DFT results

La3Zn22 (I41/amd), Zn 2p core level, reference: zinc, in space group 194
functional: r²SCAN
Fermi-level-referenced binding energy (BE): 1021.58 eV
BE shift: -0.22 eV
initial-state core-level shift: -0.17 eV
relaxation contribution to the binding energy shift: -0.05 eV

triclinic Sr₃Ga₄O₉ (P-1, No. 2), absolute temperature 300 K
functional: r²SCAN
phonon frequency below which 50% of the heat is carried: 41 cm-1
phonon frequency below which 90% of the heat is carried: 150 cm-1

tetragonal Pt₅InAs (P4/mmm, No. 123)
functional: PBEsol + SOC
electrical resistivity at 300 K: 16.0 uOhm cm

monoclinic Ca₂CoNbO₆ (P2₁/c, No. 14)
functional: r2SCAN+U
lattice vibrational free energy at 50 K: 68 meV/atom
lattice vibrational free energy at 100 K: 67 meV/atom
lattice vibrational free energy at 200 K: 60 meV/atom
lattice vibrational free energy at 298 K: 45 meV/atom
lattice vibrational free energy at 600 K: -35 meV/atom
lattice vibrational free energy at 1000 K: -197 meV/atom

orthorhombic HfGeTe₄ (Cmc2₁, No. 36)
functional: r2SCAN+rVV10
lattice vibrational free energy at 50 K: 21 meV/atom
lattice vibrational free energy at 100 K: 14 meV/atom
lattice vibrational free energy at 200 K: -13 meV/atom
lattice vibrational free energy at 298 K: -51 meV/atom
lattice vibrational free energy at 600 K: -214 meV/atom
lattice vibrational free energy at 1000 K: -489 meV/atom

monoclinic Ba₂GeTe₂S₂ (P2₁/m, No. 11), absolute temperature 600 K
functional: r2SCAN+rVV10
phonon frequency below which 50% of the heat is carried: 27 cm-1
phonon frequency below which 90% of the heat is carried: 69 cm-1

tetragonal Sc₂CoAl₄Ge₂ (I4/mmm, No. 139)
functional: r²SCAN
electrical resistivity at 300 K: 23.0 uOhm cm

hexagonal Ru₇B₃ (P6₃mc, No. 186)
functional: r²SCAN
per-axis rms displacement of Ru atoms from equilibrium at 0 K: 0.033 Å
per-axis rms displacement of B atoms from equilibrium at 0 K: 0.059 Å

tetragonal AgMn₂InSe₄ (I-42m, No. 121)
functional: r2SCAN+rVV10 and HSE06
strongest infrared line wavenumber: 225 cm-1
absolute infrared intensity of the most intense band: 394 km/mol
infrared intensity sum: 1197 km/mol
frequency of the highest polar LO mode: 251 cm-1

tetragonal Ba₂Ca₂Sb₂O (I4/mmm, No. 139), absolute temperature 600 K
functional: r2SCAN+rVV10
median vg of heat-carrying phonons along the κ_max direction: 2.1 km/s
median lifetime of phonons carrying heat along the best-conducting direction: 5.7 ps

monoclinic Ba₂ZnSbAs (P2₁/m, No. 11), absolute temperature 300 K
functional: r2SCAN+rVV10
lattice contribution to the thermal conductivity along a within one grain of size 100 nm: 0.55 W/m·K
lattice thermal conductivity along the b axis within a single 100 nm grain: 1.8 W/m·K
κL along c in a single 100 nm grain: 0.71 W/m·K

rhombohedral AuOF (R-3, No. 148)
functional: r²SCAN
per-axis rms displacement of Au atoms from equilibrium at 0 K: 0.033 Å
per-axis rms displacement of O atoms from equilibrium at 0 K: 0.052 Å
per-axis rms displacement of F atoms from equilibrium at 0 K: 0.076 Å

GeS2 (I-42d)
functional: r²SCAN
rate of change of the top mode's frequency with pressure: 6.3 cm-1/GPa
−d ln ω_max/d ln V: 0.34
minimum mode Grüneisen parameter for frequencies at or above 50 cm-1: 0.0
K: 22 GPa
experiment: GeS2 (amorphous): bulk modulus 13.5 GPa

monoclinic Cu₂GeSe₃ (Cc, No. 9)
functional: r²SCAN
lattice vibrational free energy at 50 K: 27 meV/atom
lattice vibrational free energy at 100 K: 22 meV/atom
lattice vibrational free energy at 200 K: -1 meV/atom
lattice vibrational free energy at 298 K: -34 meV/atom
lattice vibrational free energy at 600 K: -180 meV/atom
lattice vibrational free energy at 1000 K: -433 meV/atom

monoclinic HfZr₂S₆ (C2/m, No. 12), absolute temperature 300 K
functional: r2SCAN+rVV10
phonon frequency below which 50% of the heat is carried: 40 cm-1
phonon frequency below which 90% of the heat is carried: 131 cm-1

tetragonal CaFeSn₂O₆ (P4₂/nmc, No. 137), absolute temperature 300 K
functional: r2SCAN+U
median MFP of heat-carrying phonons: 33 nm
median speed of heat-carrying phonons: 3.5 km/s
thermal-conductivity-weighted median phonon lifetime: 10 ps

tetragonal NbSiSb (P4/nmm, No. 129)
functional: HSE06 + SOC
intrinsic electrical conductivity in the a direction divided by the relaxation time at 300 K: 110 ×10¹⁸ per Ω m s
intrinsic electrical conductivity in the a direction divided by the relaxation time at 600 K: 110 ×10¹⁸ per Ω m s
intrinsic electrical conductivity in the a direction divided by the relaxation time at 900 K: 120 ×10¹⁸ per Ω m s
undoped conductivity σ along lattice vector c divided by scattering time τ at 300 K: 92 ×10¹⁸ per Ω m s
undoped conductivity σ along lattice vector c divided by scattering time τ at 600 K: 93 ×10¹⁸ per Ω m s
undoped conductivity σ along lattice vector c divided by scattering time τ at 900 K: 94 ×10¹⁸ per Ω m s

tetragonal ordered Sn₀.₂₅Ge₀.₅Si₀.₂₅ (I-42d, No. 122)
functional: r²SCAN
remark: signs depend on the cell's orientation
electronic contribution to the Pockels coefficient r63: -0.57 pm/V
electronic contribution to the Pockels coefficient r41: -0.58 pm/V

monoclinic Ni₂PdF₈ (C2/m, No. 12), absolute temperature 300 K
functional: r2SCAN+U
a-axis phonon thermal conductivity κph: 5.1 W/m·K
κph ∥ b: 6.3 W/m·K
κL along c: 4.5 W/m·K

AsTeS2 (P1), electrons
functional: HSE06 + SOC
peak relaxation-time-normalized power factor at 300 K: 10 ×10¹⁰ W/(m K² s)
peak relaxation-time-normalized power factor at 600 K: 23 ×10¹⁰ W/(m K² s)
peak relaxation-time-normalized power factor at 900 K: 34 ×10¹⁰ W/(m K² s)

monoclinic NbS₄ (C2/c, No. 15)
functional: r2SCAN+rVV10 and r2SCAN
strongest infrared line wavenumber: 329 cm-1
absolute infrared intensity of the most intense band: 164 km/mol
infrared intensity sum: 265 km/mol
frequency of the highest polar LO mode: 535 cm-1

rhombohedral Ca₃N₂ (R-3c, No. 167)
functional: r2SCAN + SOC
remark: The undoped crystal's own electrons and holes change the coefficient by 10 μV/K or more up to 10¹⁸ per cm³ at 900 K, and the second set's often at heavier doping and lower temperature too. Those values hang on the gap, and on giving electrons and holes the same relaxation time. r2SCAN usually makes a gap too narrow. HSE06 gives these bands a gap of 1.72 eV
intrinsic Seebeck coefficient at 900 K: -541 μV K⁻¹

tetragonal Sr₄SbAsO (I4mm, No. 107)
functional: r2SCAN+rVV10
u_rms,∥c(Sr, 298 K): 0.110 Å
rms thermal displacement of Sr atoms normal to the c axis at 298 K: 0.110 Å
u_rms,∥c(Sb, 298 K): 0.086 Å
rms thermal displacement of Sb atoms normal to the c axis at 298 K: 0.100 Å
u_rms,∥c(As, 298 K): 0.091 Å
rms thermal displacement of As atoms normal to the c axis at 298 K: 0.105 Å

rhombohedral Sb₂TeS₂ (R-3m, No. 166)
functional: r2SCAN + SOC
remark: The undoped crystal's own electrons and holes change the coefficient by 10 μV/K or more up to 10¹⁸ per cm³ at 600 K and up to 10¹⁹ at 900 K, and the second set's often at heavier doping and lower temperature too. Those values, of which some even have their sign reversed, hang on the gap, and on giving electrons and holes the same relaxation time. r2SCAN usually makes a gap too narrow. HSE06 gives these bands a gap of 1.08 eV
intrinsic carrier concentration ni at T = 600 K: 5.4e+16 cm^-3
intrinsic carrier concentration ni at T = 900 K: 1.8e+18 cm^-3